## amorphous SiO2 with 4.1 OH per nm², etch step (*O)SiCl3 + HF(g) → *OH + SiCl3F(g) (HF breaking the last Si-O back bond; once the site has reacted with 2 HCl), at the Si that starts bonded to O at 1.61, Cl at 2.01, Cl at 2.03 and Cl at 2.04 Å, whose 1.61 Å bond breaks, 1.45 nm² cell
RPBE//r2SCAN+rVV10 results
remark: not checked against measurements; a better way to the gas may need less; one patch of a glass that a learned potential made; one site of one small amorphous model; the surface is metastable, as it has a lower form
desorption energy of the gas-phase product: -0.16 eV

## GaN(000-1) with adsorbed H, reaction Mg(C5H5)2(g) + H* → MgC5H5* + C5H6(g) (exchange with a surface group; the molecule's C atom bonds to the surface group's H atom, and the rest of the molecule stays on the surface) at a surface N atom, 3/4 ML H, 1.05 nm² supercell
r2SCAN+rVV10 results
remark: not checked against measurements; includes a rearrangement after desorption
desorption energy of the gaseous product: -0.29 eV

## otherwise uncovered silicon (001) surface with 2×1 periodicity, reaction H* + H* → H2(g) (recombinative desorption) at neighbouring atoms of two dimers in one row (Si-H and Si-H), periodic surface cell, 2.36 nm²
r2SCAN+rVV10 results
remark: not checked against measurements; a bare dimer is flat rather than buckled in some state; includes a rearrangement after desorption; the reference surface relaxed to a lower form
desorption energy of the gaseous product: -0.16 eV

## Mo(110) with 0.9×10¹⁴ cm⁻² F adsorbed on the terrace, etch step *MoF2 + *F → MoF3(g) (the Mo is an adatom, and takes F from the terrace), 1.12 nm^2 surface supercell
RPBE//r2SCAN+rVV10 results
remark: not checked against measurements; a structure isn't fully relaxed; its electronic state is in doubt; the open-shell product is less sure
product desorption energy: 2.53 eV

## bare AlN(10-10) surface, etch step *NH2 + *NH → *N + NH3(g) (NH3 forming from NH2 and a neighbouring NH; once the site has reacted with 3 HF), 0.93 nm^2 surface supercell
RPBE//r2SCAN+rVV10 results
remark: not checked against measurements; a better way to the gas may need less
product desorption energy: 1.15 eV

## amorphous HfO<sub>2</sub> at zero adsorbate coverage, etch step *Hf + *OH + HBr(g) → *Hf-Br + H2O(g) (HBr turning OH into H2O; once the site has reacted with 1 HBr), 1.19 nm^2 surface supercell
r2SCAN+rVV10 results
remark: not checked against measurements; a better way to the gas may need less; one patch of a glass that a learned potential made
product desorption energy: 0.87 eV

## hydroxylated α-Al2O3(0001), with 15.3 bridging OH per nm², reaction O-H* + Ir(acac)3 → O-Ir(acac)2* + Hacac (first ligand exchange), 1.37 nm² cell
rev-vdW-DF2//r2SCAN+rVV10 results
remark: not checked against measurements
desorption energy of the gaseous product: 1.38 eV

## Rh(111) with 4.0×10¹⁴ cm⁻² Br adsorbed on the terrace, etch step *RhBr2 + *Br → RhBr3(g) (the Rh is an adatom, and takes Br from the terrace), 0.99 nm^2 surface supercell
rev-vdW-DF2//r2SCAN+rVV10 results
remark: not checked against measurements; its electronic state is in doubt; r2SCAN+rVV10's magnetism here may be an artefact; the open-shell product is less sure; the product is barely a minimum
product desorption energy: 4.32 eV